Simulation summary

Calculations on W2Se3Te in P3m1 (+1% biaxial strain in the (0001) plane) with PBE+D3(BJ) yield an average electron effective mass of 0.48 m₀.

With rev-vdW-DF2, we obtain for GeBiSbSe4 in R3m (remark: doubtful) a N(E) within ~0.2 eV of E_F of 0.261 states/eV per atom.